First-principles data

spinel Y₂CdSe₄; r2SCAN; formation energy from the elements -1.79 eV/atom
Ca₂BiBr in R3̄m; r2SCAN+rVV10; formation energy from the elements -1.48 eV/atom
NpIr₂Si₂ in I4/mmm; r2SCAN; formation energy from the elements -1.03 eV/atom
PbHfSi2O8 in Pmma; r2SCAN+rVV10; formation energy from the elements -2.72 eV/atom
K₃WP₃ in Pnma; r2SCAN+rVV10; formation energy from the elements -0.39 eV/atom
CaLa₃H₁₁ in R3m; r2SCAN; formation energy from the elements -0.68 eV/atom
BaScGe in I4/mmm; PBE; formation energy from the elements -0.57 eV/atom
NaBaPO4 in P3m1; r2SCAN; formation energy from the elements -2.86 eV/atom
BaAcAl6 in Amm2; r2SCAN; formation energy from the elements -0.34 eV/atom
SmCdSn in I4/mmm; r2SCAN; formation energy from the elements -0.65 eV/atom
CoFe2Se4 in C2/m; r2SCAN; formation energy from the elements -0.29 eV/atom
half-Heusler VCoSb; r2SCAN; formation energy from the elements -0.18 eV/atom
Pt₂B₂O in I4/mmm; PBE; formation energy from the elements -0.91 eV/atom
CsNaO in P4/nmm; r2SCAN; formation energy from the elements -1.22 eV/atom
Pa₃Te in Pm3̄m; PBE; formation energy from the elements -0.38 eV/atom
PrPt2 in Fd-3m; r2SCAN; formation energy from the elements -1.12 eV/atom
LiLaTe₂ in R3̄m; r2SCAN+rVV10; formation energy from the elements -1.59 eV/atom
NiBe₂ in I4/mmm; PBE; formation energy from the elements -0.32 eV/atom
LiAg₂VO₄ in Pmn2₁; r2SCAN; formation energy from the elements -1.67 eV/atom
MnTh₂N₃ in Immm; r2SCAN; formation energy from the elements -1.56 eV/atom
ZrTa2WC4 in Cmmm; r2SCAN; formation energy from the elements -0.58 eV/atom
YF₃ in P3̄c1; r2SCAN; formation energy from the elements -4.46 eV/atom; vs observed: YF3 (Pnma): formation enthalpy -1718.8 kJ/mol, or -4.4535 eV/atom (298 K)
La8Ni4Zn2Sn2H in I-42m, no spin; r2SCAN; formation energy from the elements -0.45 eV/atom
BaRu₂Ge₂ in I4/mmm; r2SCAN; formation energy from the elements -0.51 eV/atom
CaThGe₃ in Pmma; r2SCAN; formation energy from the elements -0.62 eV/atom
EuGaSiH in P3m1; r2SCAN; formation energy from the elements -0.55 eV/atom
CaRhGe in P4/nmm; r2SCAN; formation energy from the elements -0.82 eV/atom
PbSe in Cmcm; r2SCAN+rVV10; formation energy from the elements -0.63 eV/atom; vs observed: PbSe (Fm-3m): formation enthalpy -24.6 kcal/mol (298 K)
PbMgGe₂Cl₁₄ in P3̄1c; vdW-DF-cx; formation energy from the elements -1.14 eV/atom
CdSn₂Te₄ in R3̄m; r2SCAN+rVV10; formation energy from the elements -0.30 eV/atom
GaPaTe in I4/mmm; PBEsol; formation energy from the elements -0.60 eV/atom
NiAsP in Pmn2₁; r2SCAN; formation energy from the elements -0.34 eV/atom